| crystal | system | method | remark | average length of the stretching bonds [angstrom] |
|---|---|---|---|---|
| a-Si3N4 surface model with NH2 and NH terminations (areal densities of 4.3 and 4.3 nm⁻², respectively) | band of the Si-N stretch of NH2 bonded to Si (mixed with the motion of the slab's own bonds; 4 modes per cell) at the reacting site before the step N-H* + HfCl4 → N-HfCl3* + HCl, 1.2 nm² cell | GGA-PBEsol | one small patch, and a learned potential made the glass | 1.741 |
| low-cristobalite SiO2(101) (single-silanol coverage: 4.9 nm⁻²) | band of the symmetric Si-C stretch of CH3 bonded to Si (mixed with the symmetric Si-O stretch of O bonded to two Si; one mode per cell) at the reacting site before the step O-SiMe3* + Si2Cl6 → O-Si(SiCl3)Cl2* + SiMe3Cl (earlier: SiMe3(NMe2) binds at O-H and loses NMe2 as HNMe2; SiCl3 = trichlorosilyl), 1.6 nm² cell | rev-vdW-DF2 | - | 1.871 |
| otherwise H-covered Si(001)-2×1 | band of the Si-Ge stretch of GeH3 bonded to Si (mixed with the motion of the slab's own bonds; one mode per cell) at the reacting site after the step Ge2H6(g) → GeH3* + GeH3* (at the two atoms of one dimer (bare Si and bare Ge)), 2.4 nm² cell | rev-vdW-DF2 | the product may have lower forms | 2.389 |
| bare Ru(0001) surface | band of the antisymmetric Ru-O stretch of O bonded to three Ru (3 modes per cell) at the reacting site after the step RuO4 → RuO3* + O*, 1.0 nm² cell | rev-vdW-DF2 | the product may have lower forms | 1.986 |
| a-HfO2 (6.7 OH/nm²) | band of the O-H stretch of hydrogen-bonded OH bonded to two Hf (one mode per cell) at the reacting site before the step O-H* + HfCl4 → O-HfCl3* + HCl, 1.2 nm² cell | GGA-PBEsol | one small patch, and a learned potential made the glass | 0.994 |
| bare Rh(111) surface | band of the antisymmetric Mo-F stretch of F bonded to Mo and Rh (the lower in wavenumber of 2 such; one mode per cell) at the reacting site after the step MoF6 → MoF5* + F*, 1.0 nm² cell | rev-vdW-DF2 | the product may have lower forms | 2.035 |
| a-InGaZnO4 (6.9 OH/nm²) | band of the symmetric Si-C stretch of CH3 bonded to Si (one mode per cell) at the reacting site before the step O-H* + O-SiMe2(NMe2)* → (O)2SiMe2* + HNMe2 (earlier: SiMe2(NMe2)2 binds at O-H and loses NMe2 as HNMe2), 1.2 nm² cell | GGA-PBEsol | one small patch, and a learned potential made the glass | 1.862 |
| hydroxylated α-Al2O3(0001) with a bridging OH density of 15.3 nm⁻² | band of the antisymmetric Ru-C stretch of C bonded to O and Ru (mixed with the skeletal bend at C bonded to three C and Ru; the higher in wavenumber of 2 such; one mode per cell) at the reacting site after the step Ru(dmbd)(CO)3 → Ru(dmbd)(CO)2* + CO (dmbd = 2,3-dimethylbutadiene), 1.4 nm² cell | GGA-PBEsol | the product may have lower forms | 1.869 |